Simulation summary

- Nb2PS10 [#18], As_S center, multiplicity 4, Wyckoff letter c, fractional position 0.17, 0.11, 0.6: r2SCAN+rVV10 with HSE06 band edges unpaired electron number in the q = +1 state 0.00, unpaired electron number in the q = 0 state 1, unpaired electron number in the q = -1 state 0.00
- Ca5Si2N6 [#12], Si_i center: r2SCAN with HSE06 band edges unpaired electron number in the q = +4 state 0.00, unpaired electron number in the q = +2 state 0.00, unpaired electron number in the q = +1 state 1, unpaired electron number in the q = -1 state 1, unpaired electron number in the q = -2 state 0.00
- LuTaO4 [I41/a], Lu on Ta's site: r2SCAN with HSE06 band edges (remark: further charges may be stable) unpaired electron number in the q = 0 state 0.00, unpaired electron number in the q = -1 state 1, unpaired electron number in the q = -2 state 0.00
- Mg5CdO6 [#12], Co_Mg center, site at 0 0 0, multiplicity 2, Wyckoff letter a: r2SCAN with HSE06 band edges unpaired electron number in the q = +2 state 1, unpaired electron number in the q = +1 state 0.00, unpaired electron number in the q = 0 state 3, unpaired electron number in the q = -1 state 2